Formula & Symmetry & Case & Method & Remark & Result \\
\hline
CrN & I4/mmm & +0.75% shear strain between [110] and [001] & DFT-PBE & doubtful & density of states within about 0.4 eV of the Fermi energy 0.503 states/eV per atom \\
TiTaO4 & P-421m & -0.75% biaxial strain in the (001) plane & DFT (LDA) & - & density of states within about 0.4 eV of the Fermi energy 0.536 states/eV per atom; electron spin polarization in an energy window around E$_{F}$ 45.65 %; max. atomic spin moment m$_{s}$ 0.672 μB \\
orthorhombic Au-Ni-Sn compound Au$_{3}$NiSn$_{4}$ & Pmma & - & DFT-PBEsol & - & density of states within about 0.4 eV of the Fermi energy 0.381 states/eV per atom \\
NbWMo2S8 & Imm2 & +1% biaxial strain in the (010) plane, other dimensions held & r2SCAN+D3(BJ) & - & density of states within about 0.4 eV of the Fermi energy 0.208 states/eV per atom; strain-induced change in total energy 3.206 meV per atom; avg. in-plane stress (+ = tension) 2.754 GPa \\
cubic protactinium antimonide (Pa$_{3}$Sb$_{4}$) & I$\bar{4}$3d & uniaxial [110] strain of -1% & DFT-r2SCAN & - & density of states within about 0.4 eV of the Fermi energy 2.200 states/eV per atom; strain-induced change in total energy 0.927 meV per atom; uniaxial stress (+ tensile, − compressive) -1.159 GPa \\
TaSnS4 & P-3m1 & - & DFT (LDA) & doubtful & density of states within about 0.4 eV of the Fermi energy 0.393 states/eV per atom \\
orthorhombic FeGeSi & Fmmm & - & DFT (LDA) & - & density of states within about 0.4 eV of the Fermi energy 0.441 states/eV per atom; max. atomic spin moment m$_{s}$ 1.243 μB \\
hexagonal tungsten molybdenum nitride (WMo$_{3}$N$_{4}$) & P$\bar{6}$m2 & - & DFT-PBE & - & density of states within about 0.4 eV of the Fermi energy 0.397 states/eV per atom \\
monoclinic Pd$_{2}$TeSe$_{3}$ & P2$_{1}$ & under biaxial strain of +1.6% in the (010) plane & DFT-PBE & - & density of states within about 0.4 eV of the Fermi energy 0.545 states/eV per atom \\
delta-MoN & P6$_{3}$mc & under biaxial strain of +2.25% in the (0001) plane & DFT (LDA) & - & density of states within about 0.4 eV of the Fermi energy 0.381 states/eV per atom; strain-induced change in total energy 19.16 meV per atom; avg. in-plane stress (+ = tension) 13.28 GPa \\
cubic lutetium iron phosphide (LuFe$_{4}$P$_{12}$) & Im$\bar{3}$ & - & RPBE & doubtful & density of states within about 0.4 eV of the Fermi energy 0.267 states/eV per atom \\
trigonal titanium niobium aluminum carbide (Ti$_{3}$Nb$_{3}$Al$_{2}$C$_{4}$) & P3m1 & - & DFT-r2SCAN & - & density of states within about 0.4 eV of the Fermi energy 0.304 states/eV per atom \\
Mo6AgS8 & R-3 & -0.75% uniaxial strain along [1-100] & GFN1-xTB (tight binding) & doubtful: the cells may differ in a second way, such as a distortion that only some of them made, so their differences needn't come from the stated change & density of states within about 0.4 eV of the Fermi energy 0.681 states/eV per atom; strain-induced change in total energy -2.874 meV per atom; uniaxial stress (+ tensile, − compressive) 0.367 GPa \\
Co8Si3Ge & Pm & -1% uniaxial strain along [010] & DFT-PBEsol & doubtful: the average over energy may be far from the value at the Fermi level itself, and can even change the other way & density of states within about 0.4 eV of the Fermi energy 0.999 states/eV per atom \\
Pd2Te2SeS & P3m1 & P3m1 order with 50% unlike pairs & DFT-PBE & - & density of states within about 0.4 eV of the Fermi energy 0.415 states/eV per atom \\
tetragonal Ru-Rh-Al compound Ru$_{3}$RhAl$_{4}$ & P4/mmm & ordered P4/mmm structure with 50% unlike-atom pairs & DFT-r2SCAN & doubtful & density of states within about 0.4 eV of the Fermi energy 0.540 states/eV per atom \\